r2SCAN run on Ga5Pd2MgCa2 [P4/mbm, tetragonal] finished: abs(CQ) for Mg = 2.76 MHz, highest Mg NQR frequency = 0.829 MHz, principal EFG component Vzz at the Pd site = -0.78 ×10²¹ V/m², EFG asymmetry parameter η at the Pd site = 0.25, abs(CQ) for Pd = 12.5 MHz, highest Pd NQR frequency = 3.70 MHz
r2SCAN run on Ba2Ir3PdSb4 [P-4m2] finished: abs(CQ) for Pd = 77.2 MHz, highest Pd NQR frequency = 23.2 MHz
r²SCAN+U+rVV10 run on PdCuNa2Br6 [P21/c, monoclinic] finished: abs(CQ) for Cu = 10.2 MHz, highest Cu NQR frequency = 5.20 MHz
r2SCAN run on ZnPdMg2Ba [P4/mmm, tetragonal] finished: abs(CQ) for Mg = 16.7 MHz, highest Mg NQR frequency = 4.95 MHz, principal EFG component Vzz at the Pd site = -4.77 ×10²¹ V/m², EFG asymmetry parameter η at the Pd site = 0.00, abs(CQ) for Pd = 76.1 MHz, highest Pd NQR frequency = 22.8 MHz